DFT results

crystal  symmetry  functional  theoretical band gap [eV]
ordered Ge1.5Si1.5N4  C2, #5  PBE0@PBE  4.95